DFT results

When near-interface V_S, amorphous SiO2 on 1L MoS2 (1.5 Å inside the 1L-MoS2 from interface 1, site with 3 bonds to Mo) is calculated with HSE06+D3(BJ) (remark: one site in one model; this method missed its lab check), the isotropic Mo-95 hyperfine coupling of the atom with the most spin (charge state -2) is 35.4 MHz. We ran HSE06+D3(BJ) on an interstitial O atom close to the interface of amorphous HfO2 with single-layer MoS2 (0.1 Å into the monolayer MoS2 from interface 1, bonded to 1 S at charge 0, bonded to 1 H + 1 Hf at charge -2) (remark: one site in one model; this method missed its lab check) and found that its isotropic Mo-95 hyperfine coupling of the atom with the most spin (charge state -1) is 18.7 MHz.